Calculated properties

crystal, functional, remark, activation barrier from the adsorbed reactant [eV], energy of the transition state relative to the gas-phase reactant [eV]
"H-transfer step from adsorbed (CH3)2NNH2 to the Ru(0001) surface, (CH3)2NNH2* → CH3N(CH2)NH2* + H*", optB88-vdW//rev-vdW-DF2, the same calculation in rev-vdW-DF2 missed its lab check, 0.66, -1.15